Formula & Space group & System & Functional & Electronic density of states near the Fermi level (within about 0.4 eV) [states/eV per atom] \\
\hline
LaYRu$_2$Si$_2$ & No. 99 & Sr-for-La substitution (Sr$_{\mathrm{La}}$), 25% Sr-doped & r²SCAN & 0.591 \\